Formula & Space group & Case & expt. & Theory & Remark & Result \\
\hline
MoRb₄Se₄ & P4̄3m, cubic & - & - & PBE & - & density 3.621 g/cm^3; ⟨dNN⟩ 2.909 Å; lattice parameter along the a axis 7.018 Å; mean Se NN distance 2.454 Å \\
Ga2TeSe & R3m & - & - & PBE+D3(BJ) & - & formation enthalpy -0.41 eV atom⁻¹ \\
(010)-oriented ordered AsSbS₁.₅Te₁.₅ surface & C2/m, monoclinic & film thickness 8.0 Å & - & PBE & - & ionization energy 5.07 eV \\
(001)-oriented GdFeO3-type SRO surface & - & film thickness 8.4 Å & - & MACE-MPA-0 (machine-learned potential) & - & E_surf 1.14 J m-2 \\
ordered Sc₀.₆Al₀.₄N & R3̄m, rhombohedral & neutral vacancy on the Al sublattice, calculated in a cell of 40 atoms & - & RPBE & doubtful: the moment doesn't fit the electron count, so bands are partly filled on this k-mesh & total spin magnetic moment of the cell 1.396 μB; largest on-site spin moment 0.162 μB \\
Co₂IrNiSi₄ & Pm, monoclinic & Co-site Cu (site 1 of 2), on 1 of 8 sublattice sites & - & PBEsol & - & DOS near EF (about ±0.4 eV) 0.324 states/eV per atom \\
AlCInTe & R3m, rhombohedral & - & - & MACE-MPA-0 (machine-learned potential) & doubtful: it relaxed to a cell whose proportions differ from the given one's by over 8% & elastic stiffness coefficient c44 14.23 GPa; νH 0.365; polycrystalline longitudinal elastic wave velocity vl 3.900 km/s; transverse wave speed cT in a polycrystalline solid 1.798 km/s; θD from the mean sound velocity 221.3 K \\
tetragonal barium tetrafluorostannate & - & - & a = 4.356, c = 11.289 Å (tetragonal), density = 5.15 g/cm³ (tetragonal, X-ray density) & PBE+D3(BJ) & - & lattice parameter along the a axis 4.395 Å; c 10.87 Å; density 5.249 g/cm^3; ⟨dNN⟩ 2.343 Å; mean interlayer distance 10.87 Å \\